Calculated properties

## iron(II) niobate in C2/m
r2SCAN+U results
formation energy: -2.62 eV per atom

## K2NaMoF6 in Fm-3m
DFT (r2SCAN) results
spin polarisation of a current along its best direction: 0.0 %
largest altermagnetic splitting: 0.00 eV
mean altermagnetic splitting: 0.000 eV

## praseodymium aluminate in Pm-3m, ISPIN = 1
DFT (PBE) results
shear modulus: 136 GPa
Young's modulus: 330 GPa

## Fe$_{2}$VO$_{5}$ in Cmc2$_{1}$
r2SCAN+U results
volume: 11.3 Å³ per atom